Computed values

Q: What does r2SCAN meta-GGA give for orthorhombic La₂Ni₉In (#65)?
A: The mean Bader charge (La) is 1.43 e, the mean Bader charge (Ni) is -0.33 e and the mean Bader charge (In) is 0.14 e.

Task: estimate the r2SCAN meta-GGA result for Y5Ir2Au (I4/mcm).
Answer: interband ε2 (3 eV) 9.8 and interband ε2 (5 eV) 6.3

Q: What does HSE06 hybrid DFT give for Pd2Te3 (Cmcm)?
A: The calculated band gap is 0.51 eV.

Q: What does r2SCAN+rVV10 give for rhombohedral Rb₃Ac₃NpS₈ (#166)?
A: The site moments (Np) is 2.96 μB.

Q: What does r2SCAN+rVV10 give for Sr6SbSe4 (Cmcm)?
A: The mean Bader basin volume (Sr) is 21.4 Å³, the mean Bader basin volume (Sb) is 60.6 Å³ and the mean Bader basin volume (Se) is 41.8 Å³.

Task: estimate the r2SCAN meta-GGA result for LaRh2GaSi (P4/nmm).
Answer: volume 18.1 Å³/atom

Q: What does r2SCAN+rVV10 give for monoclinic BiAtBr₄ (#15)?
A: The electrons per atom (filled shells, Bi 6s) is 2.0, the band centre from the valence band top (filled shells, Bi 6s) is -10.18 eV, the electrons per atom (filled shells, Bi 6p) is 2.0, the electrons per atom (filled shells, At 6p) is 4.8, the band centre from the valence band top (filled shells, At 6p) is -1.56 eV and the electrons per atom (filled shells, Br 4p) is 5.3.

Q: What does r2SCAN+rVV10 shifted to the HSE06 gap give for orthorhombic Rb₂NaLiSe₂ (#72)?
A: The refractive index at long wavelengths is 1.96, the electronic permittivity is 3.82, the refractive index at 589 nm is 2.04, the birefringence at long wavelengths is 0.016, the birefringence at 589 nm is 0.019 and the Abbe number is 14.